[DFT-PBEsol] ordered In0.25Al0.75N(11-20) surface (space group P3m1, no. 156), 8.0 Å film: electron affinity (EA) = 3.98 eV
[DFT-PBEsol] NiAgCu2(100) surface (space group I-4m2, no. 119), 3.7 Å film: workfunction = 4.72 eV